Computed values

r2SCAN on r2SCAN+rVV10 geometries gives an m-HfO<sub>2</sub> (001) slab in vacuum (P21/c, 6 cation layers) (2×1 cell, bare, 2 Nd_Hf + 1 V_O per 53 Å² cell, dopants in the second cation layer) (remark: not checked against measurements) a Nd solution energy with hexagonal Nd<sub>2</sub>O<sub>3</sub> as source and monoclinic HfO<sub>2</sub> as sink of 0.605 eV per Nd and an E<sub>vac</sub> offset change vs. undoped film (dopant-side face − far face) of -1.02 eV.